compound & system & method & result \\
\hline
entrance-channel complex of the gas-phase WOF$_4$ + Al(C$_2$H$_5$)$_3$ → WO(C$_2$H$_5$)F$_3$ + Al(C$_2$H$_5$)$_2$F exchange reaction & singlet state & ωB97X-D3(BJ) & Al–F separation for the bond created by the reaction 2.10 Å; Al–F Mayer BO (bond made in the reaction) 0.21 \\
the reactant complex of the gas-phase ligand exchange RuO(CH3)2F2 + Al(CH3)3 → RuO(CH3)3F + Al(CH3)2F & singlet & ωB97X-D3(BJ) & Al–F separation for the bond created by the reaction 1.93 Å; Al–F Mayer BO (bond made in the reaction) 0.36 \\
the product complex of the gas-phase ligand exchange Pt(CH3)F5 + Al(CH3)3 → Pt(CH3)2F4 + Al(CH3)2F & triplet & ωB97X-D3(BJ) & Al–F separation for the bond created by the reaction 1.66 Å; Al–F Mayer BO (bond made in the reaction) 1.10 \\
post-reaction complex of the ligand exchange AlF$_3$ + SnCl$_4$ → AlClF$_2$ + SnCl$_3$F in the gas phase & singlet state & ωB97X-D3(BJ) & Al–F distance (bond broken in the reaction) 1.80 Å; MBO(Al–F) for the bond broken during the reaction 0.63; Sn–Cl distance (bond broken in the reaction) 4.48 Å; MBO(Sn–Cl) for the bond broken during the reaction 0.00; Al–Cl separation for the bond created by the reaction 2.07 Å; Al–Cl Mayer BO (bond made in the reaction) 1.24 \\
an intermediate of the gas-phase ligand exchange ReF6 + AlI3 → ReF5I + AlFI2 & doublet, with both the old and the new bonds & ωB97X-D3(BJ) & Al–F separation for the bond created by the reaction 1.75 Å; Al–F Mayer BO (bond made in the reaction) 0.73 \\
WHF$_5$ + AlH$_3$ → WH$_2$F$_4$ + AlH$_2$F ligand-exchange transition state in the gas phase & reaction step 2 of 2 on the singlet potential energy surface & ωB97X-D3(BJ) & Al–F separation for the bond created by the reaction 1.77 Å; Al–F Mayer BO (bond made in the reaction) 0.70 \\